crystal & space group & case & theory & O adsorption energy at a metal or metalloid cation site [eV] \\
\hline
(10-12)-oriented Ca2VO3 surface & #164 & on: cation & r2SCAN+U & -0.71 \\